Calculated properties

[MACE-MPA-0 (machine-learned potential)] HfZrSnSiO8 [Pmmm]: lowest optical phonon at the zone centre (negative if imaginary) = -112.7 cm⁻¹